At the DFT (PBEsol) level, hexagonal Fe4Sb2Zr3 (space group P-62m, hexagonal) (under 6 GPa pressure) shows a DOS within ~0.2 eV of E_F of 0.792 states/eV per atom. At the DFT (PBE) level, trigonal CdCu2O4Sn (space group P-3m1, trigonal) shows a DOS within ~0.2 eV of E_F of 0.605 states/eV per atom and a maximum local spin moment of 0.000 μ_B. According to DFT-LDA, hexagonal HfN2W (space group P-6m2, hexagonal) (under 4 GPa pressure) has a DOS within ~0.2 eV of E_F of 0.251 states/eV per atom and a mean Fermi speed of 2.882 10⁵ m/s. According to DFT (PBEsol), CdI2-type PdTe2 (uniaxially strained by -2% along [1-100]) has a DOS within ~0.2 eV of E_F of 0.491 states/eV per atom, a strain energy E_s of 2.111 meV/atom and a uniaxial stress (+ tensile, − compressive) of -1.518 GPa. At the PBE+D3(BJ) level, rhombohedral As4GaSb3 (space group R3m, rhombohedral) (constrained to the In3GaAs4 lattice) shows a DOS within ~0.2 eV of E_F of 0.430 states/eV per atom. According to PBE+D3, trigonal AgGaSeTe (space group P3m1, trigonal) (uniaxially strained by -1.6% along [0001]) has a DOS within ~0.2 eV of E_F of 0.356 states/eV per atom and a mean Fermi speed of 6.308 10⁵ m/s. According to r2SCAN meta-GGA, hexagonal Mn2SSe (space group P-6m2, hexagonal) (under 20 GPa pressure) (remark: doubtful: the result may owe much to the strain of another method's geometry) has a DOS within ~0.2 eV of E_F of 0.096 states/eV per atom and a maximum local spin moment of 2.963 μ_B. According to LDA (VWN), tetragonal CaPb2Zn2 (space group P4/nmm, tetragonal) has a DOS within ~0.2 eV of E_F of 0.287 states/eV per atom. At the DFT (PBEsol) level, tetragonal FeN2V (space group P-4m2, tetragonal) (uniaxial ε_[100] = -3%, ε_⊥ = 0) shows a DOS within ~0.2 eV of E_F of 0.794 states/eV per atom, a mean Fermi speed of 2.289 10⁵ m/s, a spin polarization ratio near the Fermi energy of -1.94 %, a maximum local spin moment of 0.210 μ_B and a uniaxial stress (+ tensile, − compressive) of -10.76 GPa. According to DFT (PBE), orthorhombic GeMoSi3Ta (space group Amm2, orthorhombic) has a DOS within ~0.2 eV of E_F of 0.264 states/eV per atom. At the PW91 level, orthorhombic Ag5InSbSn (space group Pmm2, orthorhombic) (biaxially strained by +3% in the (001) plane, cell otherwise fixed) shows a DOS within ~0.2 eV of E_F of 0.346 states/eV per atom, a strain energy E_s of 14.54 meV/atom and a ⟨σ_∥⟩ (tension positive) of 3.436 GPa. At the WC level, HfTa2C3 (space group I4/mmm) shows a DOS within ~0.2 eV of E_F of 0.283 states/eV per atom. At the optB88-vdW level, rhombohedral MoN2Zr (space group R-3m, rhombohedral) shows a DOS within ~0.2 eV of E_F of 0.570 states/eV per atom and a mean Fermi speed of 4.435 10⁵ m/s. According to vdW-DF-cx, FeTaP2I2 (space group P-6m2) (+1.6% biaxial strain in the (0001) plane) has a DOS within ~0.2 eV of E_F of 0.675 states/eV per atom, a spin polarization ratio near the Fermi energy of -38.36 % and a maximum local spin moment of 1.403 μ_B. At the r2SCAN meta-GGA level, cubic SSe3Zr4 (space group Pm-3m, cubic) (remark: doubtful) shows a DOS within ~0.2 eV of E_F of 0.753 states/eV per atom. At the DFT (PBE) level, tetragonal Ni2P2Y (space group I4/mmm, tetragonal) (constrained to the YNi2Si2 lattice) shows a DOS within ~0.2 eV of E_F of 0.340 states/eV per atom.